Simulation summary

We ran LDA on ScBr2I (C2/m) (-1.2% biaxial strain in the (001) plane) (remark: doubtful) and found that its hole mass (harmonic mean over directions) is 0.770 m_e.
When yttrium oxybromide (YOBr) (R-3m) (lattice fixed to that of YOCl) is calculated with rev-vdW-DF2 (remark: doubtful), the hole mass (harmonic mean over directions) is 1.041 m_e.
When Cs2MnF5 (P4/mmm) is calculated with PBEsol (remark: not the ground state; doubtful: the gap is so narrow that the bands may be inverted), the hole mass (harmonic mean over directions) is 1.628 m_e.
When Na2LiSbS4 (C2) is calculated with r2SCAN (remark: doubtful), the hole mass (harmonic mean over directions) is 4.869 m_e.
When Cs2InSb (P21/m) (+1% axial strain along [010] at fixed cross-section) is calculated with PBEsol (remark: doubtful: the gap is so narrow that the bands may be inverted), the hole mass (harmonic mean over directions) is 0.924 m_e.
We ran PBEsol on Cs2ScI5 (P4/mmm) (uniaxial [001] strain of -0.75%) (remark: doubtful) and found that its hole mass (harmonic mean over directions) is 0.787 m_e.
We ran PBEsol on lutetium scandate (LuScO3) (R3m) and found that its hole mass (harmonic mean over directions) is 0.930 m_e, its shear modulus (Hill average) is 62.57 GPa, its Young's modulus (Hill average) is 166.9 GPa, its elastic constant C11 is 263.8 GPa and its elastic constant C12 is 149.1 GPa.
We ran r2SCAN on CuScOTe (P4/nmm) and found that its hole mass (harmonic mean over directions) is 0.430 m_e.
We ran MS2 on Li5PSe (P4/mmm) (lattice fixed to that of Li5PS) and found that its hole mass (harmonic mean over directions) is 0.475 m_e.
When NiWO4 (P2/c) (at 2 GPa) is calculated with r2SCAN (remark: doubtful), the hole mass (harmonic mean over directions) is 1.730 m_e.
We ran LDA on MgS (Cmcm) and found that its hole mass (harmonic mean over directions) is 0.763 m_e.
When ZrMoWO8 (Cm) (+1.5% axial strain along [010] at fixed cross-section) is calculated with PBEsol (remark: doubtful), the hole mass (harmonic mean over directions) is 3.681 m_e.